With hybrid DFT (HSE06), we obtain for the O interstitial near the amorphous Al2O3/bixbyite In2O3(001) interface (0.0 Å into the amorphous Al2O3 from interface 2, bonded to 1 Al + 1 In + 1 O at charge +2, bonded to 4 In at charge -2) (remark: one site in one model; not converged with the cell's size; this method missed its lab check) an ε(+2/0) relative to the valence band maximum of bixbyite In2O3 of 1.35 eV, a transition level below conduction band of bixbyite In2O3 (+2/0) of 1.25 eV, a Fermi level above the amorphous Al2O3 VBM at which charge states +2 and 0 have equal formation energy of 0.89 eV and a trap level (+2/0) below EC of a-Al2O3 of 4.55 eV.